Computed values

In2Ga2B4AsP7 (P1)
functional: hybrid DFT (HSE06)
remark: doubtful: it includes the strain energy of another functional's geometry
energy of mixing from InGaB2As4 and InGaB2P4 in the Cm structure: -6.806 meV/atom